At the r2SCAN+SOC level, Ti₂In (Cmcm) shows an orbital moments (spins along [1 0.19 0], In) of -0.002 μB and an orbital moments (spins along [4 −1 0], In) of 0.000 μB. According to r2SCAN+rVV10, P4₂/nmc HfO₂(101) on Cc Ga₂S₃(010) has a work of separation of 1.07 J/m² and an interface dipole of -1.11 eV. According to HSE06+SOC, KAuSe2 (P4/mbm) has a undoped Seebeck coefficient (a, 900 K) of 661 μV/K and a undoped Seebeck coefficient (c, 900 K) of -950 μV/K. At the r2SCAN with HSE06 band edges level, a niobium interstitial in foordite (tin niobate) shows an emission width at 300 K (hole capture at charge +3) of 0.59 eV. At the r2SCAN+SOC level, CoRh₅Ir₂ (I4/mmm) shows a magnetic anisotropy constant of 0.18 MJ/m³ and a magnetic anisotropy energy of 0.12 meV per magnetic atom. According to r2SCAN+U shifted to the HSE06 gap, MnV₂O₆ (manganese(II) metavanadate) (C2/m) has an onset of direct absorption at 10 per μm of 3.36 eV. At the r2SCAN level, Ti₃NiRhIrGa₃ (P6̄) shows a field gradient Vzz (Ir) of 24.6 ×10²¹ V/m² and a field gradient's asymmetry (Ir) of 0.00. At the r2SCAN level, BaSr2Mg (P4mm) shows a magnetic moment of 0.04 μB/atom. According to r2SCAN+rVV10, P4̄3m Cu₃NbS₄(110) on Pnma GdGaO₃(001) has a work of separation of 1.00 J/m² and an interface dipole of 1.89 eV. According to r2SCAN, BaCa2LaNi (P4/mmm) has a states at Fermi level of 0.73 per eV per atom and an unenhanced Sommerfeld coefficient of 8.65 mJ/(mol K²). At the r2SCAN level, BaHf(BO₃)₂ (R3̄c) shows an electron polaron mass of 4.1 m_e. At the r2SCAN level, the 197Au Mössbauer effect in Ba₂AuGa₃Al₄ (P4̄m2) shows a quadrupole splitting (Au) of -1.45 mm/s, a field gradient Vzz (Au) of -13.7 ×10²¹ V/m² and a field gradient's asymmetry (Au) of 0.00. According to r2SCAN+rVV10, amorphous C69B16Si15 at 2.917 g/cm³ (remark: a learned potential made the glass) has a Young's modulus of 397.603 GPa, a mean coordination of 3.840, a mean bond length of 1.675 Å, a formation energy of 0.493 eV/atom and a pressure of 6.159 GPa. At the r2SCAN level, YZr₂Ag (P4mm) shows an electrons outside the atoms per formula unit of 0.14. At the r2SCAN+rVV10 with HSE06 band edges level, Im3̄m Cr(111) on a R3̄m GeSb₂Te₄(0001) substrate (remark: this method failed a lab check: a barrier's change between two metals on one substrate) shows an electron barrier of -0.02 eV and a hole barrier of 0.15 eV. According to r2SCAN, BaSr₃ (Immm) has a volume of 59.1 Å³/atom. At the r2SCAN with HSE06 band edges level, a manganese atom occupying an indium lattice site in corundum-type indium sulphide (in the growth that favours it most) shows a formation energy with Fermi level in mid gap of 0.74 eV. At the r2SCAN+U shifted to the HSE06 gap level, Na2FeTeO6 (R3) shows a direct absorption at 589 nm of 5.8 per μm. According to r2SCAN, CuZrVS₄ (Imma) has an elastic constant (C66) of 33.3 GPa. According to r2SCAN, the 193Ir Mössbauer effect in Co₇Ni₂Ir (C2/m) has a quadrupole splitting (Ir) of -1.46 mm/s, a field gradient Vzz (Ir) of -9.23 ×10²¹ V/m² and a field gradient's asymmetry (Ir) of 0.41. At the r2SCAN+rVV10 level, Ba6Au2TlI3 (C2/m) shows a field gradient Vzz (Au) of -5.90 ×10²¹ V/m², a field gradient's asymmetry (Au) of 0.72, a quadrupole coupling size (Au) of 78.1 MHz and a highest NQR line (Au) of 42.3 MHz. At the r2SCAN+U shifted to the HSE06 gap level, ErVO3 (Pnma) shows a birefringence at long wavelengths of 0.080, a birefringence at 589 nm of 0.144 and an onset of direct absorption at 1 per μm of 2.47 eV. At the r2SCAN+SOC level, GdZnSbO (P4/nmm) shows an orbital moments (spins along c, Gd) of 0.023 μB and an orbital moments (spins along a, Gd) of 0.021 μB. At the r2SCAN+SOC level, Ni₄Rh₂Pt₃ (C2/m) shows a magnetic anisotropy constant of 1.65 MJ/m³, a magnetic anisotropy energy of 0.20 meV per magnetic atom, a magnetic anisotropy field of 6.3 T, a magnetic hardness parameter of 2.20 and a bound on the energy product of 85 kJ/m³.